Relaxed structures from a DFT study of a Si vacancy near the interface of Al2O3 on Si(001)

They can include metastable forms and reference structures, such as a clean host or a free molecule. Learned potentials proposed many of the starting structures, and made any amorphous part.

A periodic cell (Al54H4O93Si103, charge -2), relaxed in r2SCAN:
254
Lattice="10.8885 0 0 0 10.8885 0 0.0498 0.3116 31.9149" pbc="T T T"
O 4.03 7.059 0.083
Si 0.239 5.271 0.528
Si 5.11 5.903 0.548
Si 6.003 10.399 0.5
Si 8.362 2.555 0.552
Si 7.723 8.727 0.632
Si 10.678 0.421 0.677
Si 2.552 3.162 0.685
Si 3.043 8.222 0.707
Si 6.872 1.298 1.836
Si 1.386 6.922 1.809
Si 1.423 1.513 1.942
Si 9.568 4.123 1.872
Si 6.805 6.938 1.851
Si 9.495 9.659 1.854
Si 4.102 4.3 1.971
Si 4.309 9.637 2.001
Si 5.49 2.779 3.142
Si 2.825 0.108 3.222
Si 8.196 5.536 3.159
Si 0.011 8.256 3.159
Si 8.202 0.072 3.331
Si 10.887 2.797 3.315
Si 2.7 5.602 3.309
Si 5.529 8.217 3.381
Si 6.841 4.148 4.537
Si 1.398 9.611 4.542
Si 4.136 1.476 4.605
Si 1.374 4.181 4.649
Si 9.548 6.893 4.568
Si 9.557 1.428 4.678
Si 4.098 6.89 4.681
Si 6.875 9.584 4.713
Si 5.463 0.081 5.983
Si 2.752 2.795 5.981
Si 8.174 2.804 5.973
Si 5.473 5.479 5.956
Si 10.888 5.536 5.978
Si 8.225 8.201 6.021
Si 2.722 8.261 5.974
Si 0.048 10.931 5.972
Si 1.398 1.405 7.339
Si 6.835 1.424 7.345
Si 4.122 4.135 7.339
Si 9.544 4.147 7.337
Si 6.834 6.83 7.346
Si 1.381 6.877 7.34
Si 4.096 9.6 7.327
Si 9.588 9.573 7.354
Si 10.888 2.747 8.689
Si 5.464 2.769 8.707
Si 2.75 5.496 8.69
Si 8.189 5.479 8.72
Si 0.035 8.211 8.723
Si 5.447 8.205 8.684
Si 2.745 10.925 8.71
Si 8.198 10.93 8.698
Si 1.372 4.114 10.03
Si 4.104 1.4 10.056
Si 9.535 1.392 10.099
Si 6.838 4.1 10.078
Si 4.11 6.834 10.082
Si 9.551 6.853 10.072
Si 1.387 9.561 10.094
Si 6.822 9.558 10.052
Si 2.708 2.733 11.389
Si 5.493 5.463 11.425
Si 10.894 5.45 11.404
Si 2.728 8.174 11.448
Si 8.171 8.19 11.431
Si 5.483 10.947 11.408
Si 8.152 2.724 11.481
Si 10.89 10.891 11.455
Si 4.147 4.023 12.708
Si 4.128 9.572 12.719
Si 1.362 1.383 12.789
Si 9.529 4.114 12.796
Si 1.351 6.767 12.797
Si 6.87 6.796 12.824
Si 9.49 9.555 12.825
Si 6.808 1.36 12.888
Si 2.809 5.361 14.039
Si 10.789 8.088 14.133
Si 5.556 8.28 14.06
Si 2.796 10.945 14.094
Si 5.36 2.67 14.237
Si 10.842 2.731 14.152
Si 8.21 5.417 14.265
Si 8.126 10.863 14.297
Si 4.161 6.857 15.23
Si 1.363 9.499 15.255
Si 1.454 4.011 15.435
Si 4.246 1.106 15.65
Si 9.458 1.474 15.635
Si 6.743 4.068 15.589
Si 9.499 6.812 15.735
Si 6.635 9.62 15.663
Si 2.676 8.057 16.525
Si 0.138 10.916 16.594
Si 2.482 2.241 16.726
Si 5.607 5.803 16.709
Si 0.529 5.731 16.76
Si 7.752 2.512 17.092
Si 7.815 8.039 17.067
O 1.579 6.958 17.153
O 1.408 0.955 17.254
O 6.953 1.147 17.525
O 6.677 6.839 17.554
H 4.723 5.237 17.749
O 3.568 8.713 17.681
H 10.459 10.219 17.77
O 2.578 2.661 18.328
O 0.495 5.05 18.258
O 8.487 8.675 18.405
O 7.917 3.143 18.621
Al 1.811 0.959 19.14
Al 1.286 3.725 19.245
Al 7.218 1.045 19.254
Al 3.43 8.835 19.383
O 1.821 10.063 19.383
O 8.923 0.686 19.605
O 0.497 2.135 19.582
O 2.649 4.885 19.629
Al 1.262 6.162 19.737
O 5.635 4.779 19.845
O 7.98 5.762 19.795
O 5.217 7.792 19.835
Al 6.303 6.418 19.9
Al 8.706 9.694 19.859
Al 7.51 4.02 20.125
O 10.754 7.281 20.087
O 2.274 7.649 20.065
O 6.978 10.286 20.082
O 6.009 1.902 20.236
O 4.403 10.019 20.323
Al 0.902 8.854 20.392
O 2.94 1.314 20.526
Al 9.956 1.744 20.537
Al 4.637 0.821 20.631
Al 4.059 4.573 20.583
O 0.432 4.747 20.613
Al 9.174 6.738 20.656
Al 5.885 9.114 20.794
O 10.265 9.739 20.756
O 8.995 3.169 21.046
O 8.203 8.23 21.06
O 4.167 3.194 21.728
O 6.268 6.572 21.763
O 10.66 1.068 22.009
O 6.925 4.04 21.983
O 3.518 5.635 22.006
Al 2.788 2.064 22.108
O 1.43 9.335 22.144
Al 10.578 4.591 22.175
O 9.148 5.756 22.18
O 5.073 0.883 22.35
Al 5.81 2.599 22.303
O 1.55 3.282 22.448
Al 10.707 10.176 22.483
O 6.146 9.318 22.602
Al 4.79 6.614 22.689
Al 8.391 3.187 22.84
Al 8.272 8.523 22.822
O 7.392 1.744 22.894
Al 2.284 4.802 22.979
Al 7.276 5.661 23.03
Al 6.676 11.027 23.024
O 0.814 5.76 23.085
O 4.031 8.077 23.226
O 10.055 8.427 23.18
O 2.142 1.015 23.347
O 8.322 10.268 23.293
O 10.102 3.28 23.378
Al 2.475 8.863 23.427
Al 0.435 1.915 23.522
O 7.696 7.258 23.909
O 5.543 5.691 23.983
Al 0.06 7.118 23.972
O 5.402 2.873 24.11
O 8.002 4.432 24.215
O 10.734 10.949 24.223
Al 5.003 9.285 24.274
O 3.064 4.231 24.437
O 1.511 7.956 24.604
O 3.261 9.895 24.689
O 5.847 10.877 24.653
Al 4.807 4.365 24.768
Al 9.151 10.53 24.849
Al 2.166 0.545 25.089
Al 5.108 1.491 25.139
O 1.053 2.167 25.314
O 10.271 6.232 25.343
Al 8.892 5.117 25.542
Al 7.426 7.737 25.606
O 5.729 8.333 25.613
O 3.465 1.668 25.697
O 8.601 9.085 25.719
Al 2.342 3.268 25.856
O 8.565 0.648 26.203
Al 2.013 8.5 26.243
O 7.73 6.145 26.401
O 1.45 10.29 26.419
O 4.509 4.435 26.534
O 1.865 5.004 26.517
O 5.88 2.068 26.627
O 9.878 4.274 26.779
O 3.485 7.505 26.773
Al 0.288 5.791 26.911
Al 3.384 5.774 27.106
Al 7.368 1.412 27.205
O 0.809 7.572 27.189
Al 5.221 8.162 27.401
Al 8.24 9.798 27.37
Al 4.724 2.922 27.715
O 7.256 8.327 27.665
O 2.746 2.969 27.761
Al 0.422 10.904 27.752
Al 9.695 3.03 27.98
O 9.95 9.764 27.966
Al 7.624 6.619 28.143
O 7.983 2.704 28.173
O 7.071 10.926 28.241
O 10.621 1.558 28.321
O 5.662 6.586 28.257
O 4.697 9.489 28.333
O 9.452 6.91 28.498
Al 10.642 8.17 28.488
O 0.533 5.258 28.669
O 4.425 1.397 28.793
O 3.317 5.34 28.885
O 1.815 10.961 28.925
Al 2.696 1.58 28.957
O 5.612 3.826 28.972
Al 1.915 4.237 28.966
Al 5.455 10.793 29.131
O 7.97 5.264 29.276
Al 5.019 5.452 29.435
Al 7.296 3.678 29.542
Al 9.822 5.44 29.618
O 9.92 3.556 29.667
O 1.628 2.703 29.9
O 0.578 8.601 29.881
Al 10.827 2.092 30.2
Al 1.417 9.959 30.385
O 5.69 10.91 30.843
O 0.401 0.434 31.012
O 5.571 5.567 31.039
O 7.548 3.166 31.144
O 10.309 6.027 31.163
H 8.166 8.643 31.154
H 3.416 2.859 31.508
O 2.651 9.583 31.473
O 9.78 1.975 31.829
O 1.499 4.533 31.903

A periodic cell (Al54H4O93Si103, charge -2), relaxed in r2SCAN:
254
Lattice="10.8885 0 0 0 10.8885 0 0.0498 0.3116 31.9149" pbc="T T T"
O 1.443 4.229 0.055
O 4.034 7.081 0.108
Si 8.369 2.576 0.548
Si 0.236 5.288 0.539
Si 5.108 5.909 0.535
Si 6.013 10.422 0.499
Si 7.744 8.751 0.636
Si 10.704 0.442 0.669
Si 2.562 3.176 0.696
Si 3.043 8.246 0.713
Si 6.88 1.324 1.849
Si 1.392 6.949 1.817
Si 6.814 6.958 1.835
Si 9.568 4.153 1.882
Si 9.512 9.684 1.87
Si 1.437 1.535 1.959
Si 4.113 4.32 1.984
Si 4.32 9.663 2
Si 2.849 0.139 3.234
Si 5.523 2.819 3.166
Si 8.21 5.577 3.169
Si 0.044 8.301 3.183
Si 8.228 0.115 3.348
Si 0.016 2.84 3.325
Si 2.719 5.641 3.319
Si 5.552 8.249 3.371
Si 4.162 1.508 4.612
Si 6.87 4.199 4.554
Si 9.569 6.937 4.574
Si 1.436 9.656 4.56
Si 9.587 1.478 4.688
Si 1.394 4.224 4.651
Si 4.126 6.936 4.68
Si 6.901 9.613 4.704
Si 0.097 0.11 5.976
Si 5.507 0.117 5.991
Si 2.782 2.853 5.983
Si 8.212 2.866 5.983
Si 5.509 5.538 5.966
Si 0.03 5.583 5.985
Si 2.773 8.317 5.989
Si 8.254 8.255 6.03
Si 6.856 1.496 7.34
Si 4.155 4.197 7.339
Si 1.426 6.933 7.334
Si 9.623 9.652 7.339
Si 1.439 1.472 7.364
Si 9.577 4.205 7.364
Si 6.869 6.882 7.37
Si 4.158 9.631 7.372
Si 2.828 0.125 8.719
Si 8.238 0.134 8.674
Si 0.052 2.831 8.729
Si 5.502 2.847 8.71
Si 2.802 5.564 8.69
Si 0.077 8.294 8.684
Si 8.213 5.526 8.751
Si 5.506 8.234 8.754
Si 9.599 6.942 10.025
Si 1.452 9.633 10.031
Si 6.893 9.666 10.042
Si 4.169 1.502 10.092
Si 9.532 1.49 10.108
Si 1.454 4.205 10.054
Si 6.845 4.16 10.133
Si 4.168 6.817 10.153
Si 5.598 0.178 11.426
Si 2.812 2.863 11.447
Si 0.082 5.598 11.363
Si 2.783 8.253 11.399
Si 8.24 8.279 11.388
Si 0.061 10.98 11.356
Si 8.159 2.822 11.555
Si 5.502 5.399 11.608
Si 4.18 9.678 12.62
Si 1.365 1.495 12.684
Si 9.557 4.327 12.714
Si 9.72 9.537 12.729
Si 1.458 6.871 12.785
Si 6.918 6.916 12.774
Si 6.938 1.35 13.028
Si 4.217 3.863 13.108
Si 2.852 0.175 13.941
Si 10.878 2.935 13.988
Si 5.539 8.373 13.979
Si 2.864 5.483 14.06
Si 8.462 10.883 14.132
Si 8.303 5.664 14.214
Si 0.113 8.246 14.174
Si 3.965 2.036 14.903
Si 6.729 4.303 15.236
Si 4.154 7.013 15.265
Si 1.505 9.749 15.325
Si 6.02 1.105 15.376
Si 1.351 4.272 15.368
Si 6.826 9.747 15.402
Si 9.523 1.701 15.453
Si 9.552 7.088 15.693
Si 0.5 0.679 16.345
Si 2.172 2.369 16.483
Si 5.754 5.941 16.561
Si 2.675 8.189 16.607
O 6.794 1.601 16.761
Si 7.829 2.92 16.808
Si 0.44 5.902 16.753
Si 7.852 8.278 17.021
O 1.544 7.079 17.133
O 6.803 7.033 17.281
H 5.02 5.311 17.681
H 0.229 0.362 17.78
O 3.57 8.722 17.817
O 2.224 2.375 18.166
O 0.416 5.104 18.201
O 8.013 3.307 18.36
O 8.329 8.906 18.43
O 5.252 0.45 19.027
Al 1.606 0.883 19.223
Al 1.081 3.653 19.183
O 1.485 10.052 19.274
O 2.52 4.702 19.546
Al 3.718 8.343 19.477
O 8.639 0.651 19.572
Al 6.827 0.869 19.578
O 0.303 2.086 19.59
O 5.435 7.71 19.625
Al 1.167 6.078 19.73
O 5.447 4.747 19.837
O 7.914 5.646 19.83
Al 6.261 6.234 20
O 2.238 7.508 20.015
Al 8.579 9.701 19.991
Al 7.54 3.81 20.061
O 10.679 7.228 20.083
Al 0.838 8.811 20.34
O 6.565 2.356 20.422
Al 4.358 0.237 20.475
O 2.797 1.08 20.533
Al 9.775 1.643 20.545
Al 3.912 4.454 20.545
O 0.327 4.685 20.571
Al 9.11 6.653 20.687
O 4.226 9.407 20.82
O 10.141 9.666 20.783
O 6.95 10.26 20.751
O 9.035 3.189 21.094
O 8.078 8.106 21.097
Al 5.962 8.724 21.072
O 4.102 3.09 21.641
O 6.085 6.662 21.78
O 5.088 0.79 22.038
O 10.565 0.976 21.986
O 3.394 5.528 21.985
Al 2.824 1.908 22.077
Al 5.811 2.54 22.105
O 6.899 4.103 22.101
Al 10.413 4.452 22.104
O 1.344 9.246 22.108
O 9.081 5.716 22.22
O 1.523 3.109 22.416
Al 10.605 10.082 22.491
Al 4.632 6.495 22.746
O 6.192 9.093 22.842
Al 6.66 10.916 22.79
O 7.34 1.678 22.919
Al 8.293 3.139 22.931
Al 8.207 8.448 22.892
Al 2.167 4.658 22.951
O 0.707 5.612 23.049
Al 7.212 5.596 23.106
O 9.993 8.324 23.177
O 8.346 10.219 23.243
O 2.143 0.88 23.332
O 3.953 7.973 23.301
O 10.039 3.189 23.401
Al 2.411 8.804 23.392
Al 0.401 1.832 23.465
Al 10.899 7.005 23.925
O 5.283 2.785 23.987
O 5.474 5.625 24
O 7.678 7.149 23.976
O 10.711 10.877 24.218
O 7.95 4.367 24.322
Al 4.985 9.196 24.301
O 2.981 4.192 24.439
O 5.745 10.84 24.507
O 1.451 7.862 24.561
Al 4.746 4.256 24.712
O 3.174 9.758 24.766
Al 9.102 10.518 24.821
Al 2.126 0.474 25.079
Al 5.083 1.438 25.06
O 1.026 2.091 25.286
O 10.259 6.18 25.356
Al 8.87 5.091 25.587
Al 7.401 7.701 25.645
O 3.444 1.599 25.669
O 5.714 8.304 25.678
O 8.547 9.075 25.712
Al 2.316 3.173 25.825
O 8.561 0.63 26.203
Al 2.013 8.486 26.16
O 1.405 10.261 26.426
O 4.506 4.384 26.492
O 7.731 6.131 26.463
O 5.867 2.036 26.558
O 1.849 4.917 26.602
O 9.869 4.256 26.818
O 3.469 7.467 26.765
Al 0.278 5.784 26.911
Al 3.401 5.736 27.059
Al 7.347 1.398 27.172
O 0.807 7.56 27.17
Al 5.189 8.137 27.434
Al 8.228 9.785 27.368
O 2.757 2.9 27.709
Al 4.731 2.89 27.668
O 7.255 8.325 27.718
Al 0.398 10.893 27.737
Al 9.667 3.007 27.992
O 9.934 9.752 27.976
O 7.957 2.677 28.175
Al 7.622 6.624 28.185
O 7.048 10.922 28.223
O 10.61 1.548 28.336
O 5.659 6.57 28.28
O 4.678 9.447 28.403
O 9.442 6.921 28.547
Al 10.652 8.161 28.476
O 0.509 5.268 28.686
O 4.437 1.378 28.785
Al 1.903 4.224 28.794
O 3.321 5.3 28.84
Al 2.707 1.568 28.936
O 1.802 10.965 28.921
O 5.607 3.796 28.953
Al 5.457 10.778 29.127
O 7.963 5.253 29.307
Al 5.001 5.414 29.415
Al 7.288 3.662 29.534
Al 9.819 5.438 29.625
O 9.902 3.54 29.683
O 1.644 2.733 29.855
O 0.579 8.6 29.883
Al 10.859 2.104 30.172
Al 1.421 9.959 30.364
O 5.713 10.928 30.848
O 0.418 0.453 31.02
O 5.527 5.547 31.035
O 7.537 3.167 31.155
O 10.297 6.023 31.183
H 8.203 8.69 31.162
H 3.412 2.862 31.52
O 2.63 9.612 31.498
O 9.789 1.987 31.873

A periodic cell (Al54H4O93Si103, charge -1, net moment 1 μB), relaxed in r2SCAN:
254
Lattice="10.8885 0 0 0 10.8885 0 0.0498 0.3116 31.9149" pbc="T T T"
O 1.431 4.21 0.028
O 4.014 7.058 0.101
Si 0.224 5.268 0.534
Si 5.099 5.901 0.542
Si 5.989 10.393 0.501
Si 8.353 2.559 0.553
Si 7.715 8.719 0.633
Si 10.68 0.417 0.667
Si 2.543 3.152 0.692
Si 3.027 8.223 0.714
Si 6.857 1.296 1.838
Si 1.374 6.922 1.813
Si 9.555 4.126 1.882
Si 6.793 6.934 1.851
Si 9.484 9.653 1.859
Si 1.415 1.507 1.954
Si 4.096 4.297 1.97
Si 4.299 9.633 2.008
Si 5.494 2.786 3.149
Si 2.817 0.102 3.234
Si 8.184 5.537 3.17
Si 0.011 8.264 3.169
Si 8.195 0.079 3.339
Si 10.879 2.8 3.326
Si 2.695 5.603 3.31
Si 5.523 8.215 3.382
Si 6.838 4.151 4.548
Si 4.137 1.477 4.598
Si 1.373 4.184 4.645
Si 9.542 6.898 4.564
Si 1.397 9.61 4.551
Si 9.553 1.431 4.684
Si 4.093 6.891 4.679
Si 6.872 9.58 4.705
Si 5.469 0.083 5.98
Si 2.753 2.803 5.976
Si 8.172 2.812 5.979
Si 5.472 5.485 5.96
Si 10.89 5.54 5.971
Si 8.224 8.21 6.02
Si 2.726 8.263 5.979
Si 0.049 10.934 5.974
Si 1.401 1.411 7.337
Si 6.83 1.43 7.347
Si 4.12 4.143 7.341
Si 9.544 4.16 7.338
Si 6.832 6.839 7.346
Si 1.382 6.882 7.339
Si 4.099 9.601 7.336
Si 9.588 9.579 7.357
Si 5.465 2.779 8.705
Si 10.898 2.762 8.684
Si 2.751 5.504 8.688
Si 8.19 5.49 8.719
Si 0.038 8.219 8.722
Si 5.455 8.213 8.689
Si 2.746 10.933 8.713
Si 8.2 10.939 8.695
Si 1.381 4.122 10.028
Si 6.832 9.567 10.049
Si 4.109 1.407 10.052
Si 9.543 1.403 10.085
Si 6.844 4.109 10.073
Si 4.115 6.84 10.079
Si 9.557 6.861 10.069
Si 1.388 9.567 10.089
Si 2.719 2.744 11.388
Si 5.505 5.47 11.429
Si 10.902 5.459 11.399
Si 2.738 8.185 11.441
Si 8.185 8.202 11.428
Si 10.894 10.91 11.447
Si 5.495 10.958 11.402
Si 8.166 2.74 11.47
Si 4.156 4.031 12.715
Si 4.132 9.589 12.711
Si 1.365 1.4 12.783
Si 9.537 4.13 12.794
Si 1.363 6.777 12.784
Si 6.882 6.812 12.818
Si 9.499 9.569 12.825
Si 6.822 1.379 12.874
Si 2.818 5.376 14.034
Si 5.559 8.299 14.048
Si 10.855 2.75 14.149
Si 10.809 8.102 14.118
Si 2.804 10.961 14.082
Si 5.375 2.681 14.231
Si 8.221 5.433 14.259
Si 8.15 10.895 14.283
Si 4.174 6.868 15.22
Si 1.379 9.512 15.242
Si 1.477 4.017 15.431
Si 4.267 1.098 15.639
Si 9.477 1.492 15.633
Si 6.757 4.077 15.579
Si 6.667 9.636 15.637
Si 9.526 6.83 15.712
Si 2.689 8.067 16.514
Si 0.155 10.927 16.585
Si 2.51 2.244 16.728
Si 5.634 5.823 16.692
Si 0.542 5.735 16.753
Si 7.851 8.065 17.041
Si 7.762 2.521 17.086
O 1.589 6.967 17.124
O 1.432 0.957 17.244
O 6.965 1.15 17.503
O 6.722 6.865 17.47
O 3.574 8.723 17.675
H 4.767 5.277 17.756
H 10.474 10.229 17.758
O 2.583 2.67 18.326
O 0.509 5.06 18.252
O 8.516 8.689 18.383
O 7.922 3.154 18.606
Al 1.81 0.956 19.139
Al 7.218 1.031 19.237
Al 1.28 3.723 19.246
Al 3.412 8.846 19.376
O 1.817 10.059 19.379
O 8.924 0.681 19.59
O 0.494 2.129 19.574
O 2.639 4.878 19.651
O 7.965 5.754 19.803
Al 1.257 6.155 19.752
O 5.236 7.779 19.83
O 5.626 4.769 19.86
Al 8.709 9.69 19.851
Al 6.295 6.4 19.968
Al 7.502 4.003 20.125
O 10.75 7.274 20.096
O 2.27 7.646 20.057
O 6.979 10.275 20.06
O 6.012 1.895 20.217
O 4.404 10.015 20.311
Al 0.896 8.847 20.392
O 2.94 1.31 20.52
Al 9.952 1.736 20.531
Al 4.64 0.819 20.624
Al 4.051 4.562 20.597
O 0.408 4.736 20.605
Al 9.169 6.726 20.66
Al 5.886 9.111 20.781
O 10.261 9.735 20.753
O 8.978 3.152 21.041
O 8.196 8.221 21.052
O 4.166 3.182 21.734
O 6.262 6.563 21.794
O 10.657 1.061 22.004
O 6.92 4.033 21.993
O 3.518 5.626 22.023
Al 2.783 2.056 22.104
O 1.425 9.327 22.142
Al 10.575 4.586 22.177
O 9.142 5.746 22.185
O 5.079 0.875 22.341
Al 5.806 2.593 22.316
O 1.55 3.279 22.448
Al 10.701 10.168 22.481
O 6.149 9.31 22.593
Al 4.783 6.605 22.716
Al 8.388 3.177 22.84
Al 8.259 8.517 22.817
O 7.388 1.737 22.904
Al 2.28 4.795 22.989
Al 7.276 5.649 23.047
Al 6.674 11.018 23.023
O 0.811 5.756 23.082
O 4.028 8.074 23.232
O 10.046 8.42 23.175
O 2.137 1.008 23.343
O 8.318 10.26 23.297
O 10.099 3.273 23.373
Al 2.468 8.856 23.427
Al 0.429 1.906 23.517
O 7.697 7.252 23.914
O 5.541 5.685 24.008
Al 0.052 7.113 23.968
O 5.393 2.864 24.117
O 8.001 4.42 24.224
O 10.732 10.941 24.221
Al 4.996 9.279 24.277
O 3.055 4.233 24.453
O 1.503 7.948 24.604
O 3.252 9.886 24.694
O 5.84 10.868 24.65
Al 4.803 4.354 24.778
Al 9.151 10.519 24.85
Al 2.157 0.535 25.084
Al 5.101 1.479 25.141
O 1.045 2.157 25.314
O 10.274 6.222 25.344
Al 8.89 5.113 25.546
Al 7.425 7.734 25.607
O 5.728 8.331 25.617
O 3.457 1.656 25.693
O 8.606 9.076 25.728
Al 2.339 3.249 25.855
O 8.566 0.636 26.211
Al 2.008 8.496 26.24
O 7.733 6.144 26.407
O 1.443 10.285 26.421
O 4.512 4.426 26.544
O 5.874 2.053 26.631
O 1.863 4.982 26.554
O 9.873 4.272 26.788
O 3.481 7.501 26.771
Al 0.283 5.788 26.913
Al 3.393 5.771 27.104
Al 7.365 1.402 27.206
O 0.806 7.567 27.195
Al 5.219 8.161 27.401
Al 8.241 9.792 27.375
Al 4.726 2.913 27.718
O 7.249 8.327 27.674
Al 0.415 10.906 27.745
O 2.749 2.949 27.753
Al 9.686 3.028 27.984
O 9.95 9.764 27.981
Al 7.62 6.619 28.145
O 7.976 2.695 28.178
O 7.069 10.921 28.248
O 10.621 1.562 28.326
O 5.657 6.58 28.256
O 4.689 9.48 28.345
O 9.442 6.917 28.517
Al 10.642 8.168 28.495
O 0.515 5.255 28.678
O 4.425 1.391 28.805
Al 1.91 4.233 28.91
O 3.314 5.332 28.883
O 1.807 10.961 28.929
Al 2.696 1.576 28.958
O 5.608 3.817 28.981
Al 5.454 10.787 29.129
O 7.964 5.26 29.279
Al 5.014 5.445 29.428
Al 7.294 3.673 29.541
Al 9.812 5.44 29.621
O 9.905 3.548 29.681
O 1.63 2.715 29.893
O 0.577 8.589 29.895
Al 10.834 2.097 30.188
Al 1.413 9.954 30.377
O 5.686 10.901 30.848
O 0.395 0.435 31.013
O 5.56 5.572 31.037
O 7.536 3.171 31.154
O 10.292 6.02 31.176
H 8.163 8.645 31.157
H 3.403 2.836 31.523
O 2.625 9.599 31.501
O 9.771 1.969 31.863
